Task: estimate the r2SCAN result for ZrOsSi [P-62m].
Answer: bulk elastic modulus 225 GPa

Q: What does r2SCAN give for the (112) surface plane of monoclinic Co5Ni2 [C2/m, no. 12]?
A: The surface energy is 2.28 J m-2.